Calculated properties

r2SCAN+rVV10 gives the strontium phosphide Sr3P2 (space group I-42d) a formation energy of -1.3 eV per atom. Experiment gives Sr3P2 (phase not stated) a formation enthalpy of -152 kcal/mol (298 K).
r2SCAN+rVV10 gives C14H14CuN8O12 (space group P-1) a Cu 3d electron count per atom (filled states) of 9.2, a copper 3d band centre (filled states only, valence band top at zero) of -1.92 eV, a C 2p electron count per atom (filled states) of 2.6, a carbon 2p band centre (filled states only, valence band top at zero) of -5.03 eV, an O 2p electron count per atom (filled states) of 4.5 and an oxygen 2p band centre (filled states only, valence band top at zero) of -3.73 eV.
r2SCAN+SOC gives MnAu3Zn2 intermetallic (space group P4/mmm) a magneto-crystalline anisotropy energy density K_MCA of -1.91 MJ/m³, an E_MCA of -1.1 meV per magnetic atom and a spin magnetisation of 0.54 T.
r2SCAN+rVV10 gives the rubidium yttrium silver telluride RbY2AgTe4 (space group Cmcm) a ⟨q_Bader⟩(Rb) of 0.78 e, a ⟨q_Bader⟩(Ag) of 0.02 e, a ⟨q_Bader⟩(Y) of 1.88 e and a ⟨q_Bader⟩(Te) of -1.14 e.
r2SCAN meta-GGA gives Na5Li3Ti2S8 (space group C2/c) a hole effective mass at 8° from the normal to the bc plane of 1.5 m0, a hole effective mass along b of 5.2 m0 and a m* of holes at 8° from the c-axis of 8.7 m0.
r2SCAN meta-GGA predicts that Mg2AuZn intermetallic (space group Cmcm) has a reflectance at 450 nm of 80 %, a reflectance at 550 nm of 81 %, a reflectance at 633 nm of 79 % and a reflectance at 650 nm of 79 %.
r2SCAN+rVV10 predicts that the strontium bismuth gold telluride SrBiAuTe3 (space group P21/m) has an average volume per atom of 32 Å³/atom.
r2SCAN+rVV10 gives the europium platinum bromide EuPtBr6 (space group C2/c) an absolute local spin moment on Eu including SOC of 6.74 μ_B and a total spin moment (SOC included) of 6.90 μB per formula unit.